Compound & Space group & Method & Result & experimental value \\
\hline
FeFrF$_4$ & P4/mmm & r2SCAN+U & largest atomic moment 4.02 μB; magnetisation 0.00 T; lead of parallel spins over the best other order -103 meV per magnetic atom & - \\
Gd2CuAuGe2 & Cm & r2SCAN & largest atomic moment 7.08 μB; magnetisation 0.67 T; size of the spin polarisation at Fermi level 70 %; lead of parallel spins over the best other order -1.3 meV per magnetic atom & - \\
Li2OsTaO6 & R3 & r2SCAN & largest atomic moment 1.28 μB; magnetisation 0.00 T; lead of parallel spins over the best other order -79 meV per magnetic atom & - \\
Fe$_2$F$_7$ & Imma & r2SCAN+U & largest atomic moment 4.10 μB; magnetisation 0.09 T; lead of parallel spins over the best other order -52 meV per magnetic atom & - \\
Nb$_3$YO$_6$ & Immm & r2SCAN & largest atomic moment 0.37 μB; magnetisation 0.00 T; lead of parallel spins over the best other order -4 meV per magnetic atom & - \\
CuFeS4 & P21/c & PBE & largest atomic moment 0.23 μB; magnetisation 0.04 T; size of the spin polarisation at Fermi level 12 %; lead of parallel spins over the best other order 4 meV per magnetic atom & - \\
RhMnGe & P$\bar{6}$2m & r2SCAN & largest atomic moment 3.91 μB; size of the spin polarisation at Fermi level 29 %; lead of parallel spins over the best other order 55 meV per magnetic atom & - \\
CuCsCl$_3$ & P4/m & r2SCAN+rVV10 & largest atomic moment 0.55 μB; magnetisation 0.00 T; lead of parallel spins over the best other order -8.9 meV per magnetic atom & CuCsCl3 (phase not stated): ordered moment 0.58 μB (for Cu, 4.2 K, neutron diffraction) \\
Fe3Ni & P4/mbm & r2SCAN & largest atomic moment 2.94 μB; magnetisation 2.28 T; size of the spin polarisation at Fermi level 61 %; lead of parallel spins over the best other order 120 meV per magnetic atom & - \\
CoI$_2$ & R$\bar{3}$m & r2SCAN+rVV10 & largest atomic moment 2.50 μB; magnetisation 0.00 T & - \\
rutile-type NiF$_2$ & - & r2SCAN & largest atomic moment 1.71 μB; magnetisation 0.00 T; lead of parallel spins over the best other order -31 meV per magnetic atom & ordered moment 2 μB (rutile, for Ni) \\
IrCrSi & Pnma & r2SCAN & largest atomic moment 3.09 μB; magnetisation 0.00 T; size of the spin polarisation at Fermi level 0.0 %; lead of parallel spins over the best other order -217 meV per magnetic atom & - \\